According to VASP (PBEsol with hybrid band edges), tantalum-doped WS2 with a dopant concentration of 10^20.54 cm⁻³, grown at 1100 °C and anion share 0.6 has a log₁₀(p/cm⁻³) of 20.54, an acceptor ionisation energy of 0.203 eV and a supersaturation Δμ of -0.0210 eV.

At the VASP (PBEsol with hybrid band edges) level, 4H-SiC grown at T = 1500 °C with anion share 1 and doped with Al to 10^18.1 cm^-3 shows a log₁₀(p/cm⁻³) of 15.95, a log10 of the compensating charge density in cm⁻³ of 13.32 and a supersaturation Δμ of -0.742 eV.

At the VASP (PBEsol) level, lithium-doped SnSe with a dopant concentration of 10^17.5 cm⁻³, grown at 400 °C and anion share 1 shows a log₁₀(p/cm⁻³) of 19.84, an acceptor ionisation energy of 0.00087 eV, a log10 of the solid solubility limit in atoms/cm³ of 20.26 and a supersaturation Δμ of -0.455 eV.

According to our DFT code (r2SCAN), GaAs, doped with 10^18.16 cm⁻³ Be, grown at 400 °C with anion share 0.55 has a log₁₀(p/cm⁻³) of 18.16, an acceptor ionisation energy of 0.0202 eV and a supersaturation Δμ of -0.594 eV.